First-principles data

formula, system, functional, result
gaseous Se(iPr)Cl⁺, "doublet, cation of: chloro(isopropyl)selenium", ωB97X-D3(BJ), selenium–carbon distance (centre to ligand) 1.954 Å; d(Se–Cl) 2.068 Å; ∠C–Se–Cl 101 deg
gaseous SeEtCl, name: chloro(ethyl)selenium, ωB97X-D3(BJ), selenium–carbon distance (centre to ligand) 1.939 Å; d(Se–Cl) 2.160 Å; ∠C–Se–Cl 97 deg
gaseous Se(iBu)2, -, PBE0-D3(BJ), r(Se-C) between the central atom and the ligand 1.951 Å; q_IAO of the central Se 0.12 e; QTAIM charge on the central Se 0.14 e
gaseous SeMeBr⁻, "doublet, anion of: bromo(methyl)selenium", ωB97X-D3(BJ), d(Se–C) 1.944 Å; d(Se–Br) 2.943 Å; ∠Br–Se–C 85 deg
gaseous Se(iPr)Cl⁻, "doublet, anion of: chloro(isopropyl)selenium", ωB97X-D3(BJ), selenium–carbon distance (centre to ligand) 1.957 Å; d(Se–Cl) 2.853 Å; ∠C–Se–Cl 89 deg
gaseous SeMe(NH2), -, PBE0-D3(BJ), r(Se-C) between the central atom and the ligand 1.936 Å; r(Se-N) between the central atom and the ligand 1.855 Å; q_IAO of the central Se 0.28 e; QTAIM charge on the central Se 0.42 e
gaseous Se(vinyl)2⁺, "doublet, cation of: divinylselenium", ωB97X-D3(BJ), selenium–carbon distance (centre to ligand) 1.849 Å; carbon–selenium–carbon angle 102 deg
gaseous SeEtF, name: ethylfluoroselenium, ωB97X-D3(BJ), selenium–carbon distance (centre to ligand) 1.927 Å; d(Se–F) 1.766 Å; ∠C–Se–F 96 deg
gaseous Se(iPr)⁺, "triplet, cation of: isopropylselenium", ωB97X-D3(BJ), selenium–carbon distance (centre to ligand) 1.922 Å
gaseous SeMeCl⁺, "doublet, cation of: chloro(methyl)selenium", ωB97X-D3(BJ), d(Se–C) 1.914 Å; d(Se–Cl) 2.065 Å; ∠C–Se–Cl 100 deg